Calculated properties

Q: What does r2SCAN+rVV10 give for the reaction O-Ga(NMe2)2* + H2O → O-Ga(NMe2)(OH)* + HNMe2 (co-reactant's ligand exchange; following O-H* + Ga(NMe2)3 → O-Ga(NMe2)2* + HNMe2; the grafted Ga is bonded to one O and one OH of the surface) on β-Ga2O3(010), hydroxylated, terminal OH 5.8 nm⁻², bridging OH 5.8 nm⁻² (1.37 nm² cell) (remark: the saddle covers only a later part of the step)?
A: The R(Ga-O) in the transition-state geometry, new bond is 1.84 Å, the R(H-O) in the transition-state geometry, new bond is 0.96 Å, the R(H-N) in the transition-state geometry, new bond is 1.41 Å, the TS bond length of the shorter of the two O–H bonds that are cleaved is 1.17 Å, the transition-state interatomic distance of the O–H bond broken in the reaction, larger of two values is 2.84 Å and the d(Ga–N) at the TS (bond cleaved) is 1.96 Å.